Compound, System, Functional, Remark, Formation energy of the initial state from the neutral dangling bond and gas-phase H2O [eV]
a Si dangling bond (backed by two C and one N) near the interface of nitrided SiO2 on 4H-SiC(11-20), "0.6 Å into the 4H-SiC from interface 2, total charge 0, reaction: Si• + H2O → Si-OH + H", DFT-HSE06, one path at one site in one model; the bonds that change differ from those named; an end point may not be fully relaxed; the path dips below its start; the reactants have a lower arrangement; not checked against measurements, -0.03